Calculated properties

PET-OMat-S (machine-learned potential) run on CoCuAl2 (P21) finished: heat of formation = -0.37 eV atom⁻¹
RPBE run on Y2MnNiCo2 (Pmma), periodic 1/1 multilayer finished: near-Fermi-level density of states (DOS, window half-width ≈ 0.4 eV) = 1.052 states/eV per atom, electron spin polarization in an energy window around EF = -14.86 %, maximum local spin moment = 2.325 μB
HSE06 hybrid DFT run on PtS2, sheet finished: calculated band gap Eg = 2.76 eV
r²SCAN+D4 run on BiSbTe3, free-standing 2D crystal, two monolayers stacked with a 180° twist, tellurium above deeper-lying tellurium (remark: doubtful) finished: E_vac − E_VBM = 4.82 eV